With r2SCAN+rVV10, we obtain for Cl10 K4 O1 Re2 [I4/mmm, #139] a mass density of 3.51 g/cc, a decomposition energy ΔE_d (compound minus competing phases) of 16 meV/atom and an atomization energy per atom of 3.80 eV atom⁻¹.

Calculations on B2 Ga3 Nb1 [Amm2, #38] with DFT (r2SCAN) yield a mass density of 6.13 g/cc, a decomposition energy ΔE_d (compound minus competing phases) of 50 meV/atom, an atomization energy per atom of 4.88 eV atom⁻¹ and a density of states at the Fermi energy of 0.29 per eV per atom.

With DFT (r2SCAN), we obtain for Mn1 Sb3 Ti5 [P6_3/mcm, #193] a mass density of 6.84 g/cc, a decomposition energy ΔE_d (compound minus competing phases) of 33 meV/atom, an atomization energy per atom of 4.29 eV atom⁻¹ and a density of states at the Fermi energy of 0.66 per eV per atom.

Calculations on B2 S2 Se1 [P2_1/c, #14] with r2SCAN+rVV10 yield a mass density of 2.61 g/cc, a decomposition energy ΔE_d (compound minus competing phases) of 22 meV/atom and an atomization energy per atom of 4.66 eV atom⁻¹.

With r2SCAN+rVV10, we obtain for Bi1 Mn1 Te2 V2 [P-3m1, #164] a mass density of 7.41 g/cc, an atomization energy per atom of 3.84 eV atom⁻¹ and a density of states at the Fermi energy of 0.211 per eV per atom.

With DFT (r2SCAN), we obtain for Ba1 Mo1 S4 [I4_1/a, #88] a mass density of 3.49 g/cc and an atomization energy per atom of 4.43 eV atom⁻¹.

With DFT (r2SCAN), we obtain for CuAl2-type Zr2Fe a mass density of 6.94 g/cc, an atomization energy per atom of 5.34 eV atom⁻¹ and a density of states at the Fermi energy of 1.248 per eV per atom.

With DFT (r2SCAN), we obtain for Be2 Mn1 Rh1 [Fm-3m, #225] a mass density of 6.92 g/cc, a decomposition energy ΔE_d (compound minus competing phases) of 4 meV/atom, an atomization energy per atom of 4.56 eV atom⁻¹ and a density of states at the Fermi energy of 0.25 per eV per atom.

With r2SCAN+rVV10, we obtain for Al2 S1 Te2 [P2_1/c, #14] a mass density of 3.94 g/cc, a decomposition energy ΔE_d (compound minus competing phases) of 41 meV/atom and an atomization energy per atom of 3.85 eV atom⁻¹.

Calculations on CoGeMoSe6 [Pca21] with r2SCAN+rVV10 yield a mass density of 5.54 g/cc, a decomposition energy ΔE_d (compound minus competing phases) of 102 meV/atom, an atomization energy per atom of 3.84 eV atom⁻¹ and a density of states at the Fermi energy of 0.10 per eV per atom.

Calculations on Be3 Si1 W2 [P6_3/mmc, #194] with DFT (r2SCAN) yield a mass density of 10.74 g/cc, a decomposition energy ΔE_d (compound minus competing phases) of 24 meV/atom, an atomization energy per atom of 5.63 eV atom⁻¹ and a density of states at the Fermi energy of 0.26 per eV per atom.

Calculations on Sc2SnO4 [Immm] with r2SCAN+rVV10 yield a mass density of 4.80 g/cc, a decomposition energy ΔE_d (compound minus competing phases) of 181 meV/atom and an atomization energy per atom of 6.36 eV atom⁻¹.

With r2SCAN+U, we obtain for Mg2 O5 W1 [P-1, #2] (no spin) a mass density of 6.06 g/cc. Experiment gives Mg2 O5 W1 (monoclinic) a density of 5.6 g/cm³.

Calculations on Ag5 N1 O1 P1 Sb1 [P1, #1] with r2SCAN+rVV10 yield a mass density of 7.90 g/cc and a density of states at the Fermi energy of 0.17 per eV per atom.

With r2SCAN+rVV10, we obtain for Cr2SiSe5 [P21/m] a mass density of 4.88 g/cc and an atomization energy per atom of 3.92 eV atom⁻¹.

With r2SCAN+rVV10, we obtain for Ag2 Cu1 O4 P1 [P2_1/c, #14] a mass density of 6.30 g/cc, an atomization energy per atom of 4.50 eV atom⁻¹ and a density of states at the Fermi energy of 0.213 per eV per atom.